First-principles data

compound; space group; functional; mean electron mass [m_e]
alpha-PtO2; P-3m1; LDA+U; 0.86